First-principles data

CdGa2SnAs4 [I-42m] | r2SCAN+rVV10 | density 5.54 g/cm³ | energy above competing phases 24 meV/atom | cohesive energy 3.17 eV/atom
tetragonal Pr2O2S [I4/mmm, No. 139] | r2SCAN+rVV10 | bulk modulus 84 GPa
hexagonal lutetium tantalum nitride Lu2Ta3N4 [P6_3/mmc, No. 194] | r²SCAN | shear modulus 104 GPa | Young's modulus 275 GPa
trigonal Al3SiCN3 [P3m1, No. 156] | HSE06 | calculated least direct gap 5.01 eV
orthorhombic Zn(OH)Cl [Pna2_1, No. 33] | PBEsol | bulk modulus 10 GPa
sulvanite-type Cu3VSe4 | HSE06 | calculated least direct gap 2.00 eV | calculated band gap with spin-orbit coupling 1.68 eV
tetragonal MoO(SO4) [P4/n, No. 85] | r2SCAN+D4 | shear modulus 73 GPa | Young's modulus 175 GPa
beta-As2Te3, start: HSE06 | G0W0@HSE06 | least direct gap by G0W0 from HSE06 0.36 eV | excess of the least direct gap over the band gap by G0W0 from HSE06 0.02 eV [experimental value: As2Te3 (monoclinic, C2/m): band gap 1.0 eV (0 K)]